DFT results

1. ordered AlSe0.5S0.5, two-dimensional crystal: r2SCAN electron affinity χ 3.8 eV
2. rhombohedral C1 N1 Sc1 Ti1 [R3m]: PBE density of electronic states g(E) within roughly 0.2 eV on either side of the Fermi level 0.111 states/eV per atom
3. trigonal Pb2 S4 Se2 Ti1 [P-3m1]: PBE+D3(BJ) density of electronic states g(E) within roughly 0.2 eV on either side of the Fermi level 0.452 states/eV per atom
4. HfTi5N6 [P-6m2]: optB88-vdW calculated energy gap 0.0 eV
5. orthorhombic Cu1 Li1 S2 [Pnnm]: vdW-DF2 V/N 18 A^3/atom
6. trigonal ordered Ga0.5Al0.5N [P3m1], under uniaxial strain of +2% in the [0001] direction: GW (G0W0 from PBE) calculated energy gap 4.1 eV
7. cubic ordered Sr0.5Ca0.5Hf0.5Zr0.5O3 [F-43m], P = 6 GPa: r2SCAN cell parameter a 8.133 Å, density 6.092 g cm⁻³, average nearest-neighbor distance ⟨dNN⟩ 2.195 Å, minimum distance from Hf to its nearest neighbors 2.023 Å, maximum first-shell bond length around hafnium 2.023 Å, relative volume variation -3.164 %
8. rhombohedral Ga1 Lu2 Pt8 Sb1 [R3m], P = 20 GPa: SevenNet-0 (machine-learned potential) V/N 17 A^3/atom
9. Mg2TiGeO6 [R3]: MACE-MPA-0 (machine-learned potential) (remark: without LO-TO splitting) highest-frequency Γ mode without LO–TO splitting 684 1/cm
10. tetragonal Bi1 Ni1 O2 S1 [P4mm]: HSEsol net spin moment 0.2 μB per atom
11. alpha-Ta2C [P-3m1], -0.5% biaxial strain in the (0001) plane: PBEsol minimum optical phonon frequency ω_min at the Γ point (imaginary modes negative) 129.6 1/cm
12. CoPS3, sheet: HSEsol highest spin moment of any atom 0.244 μB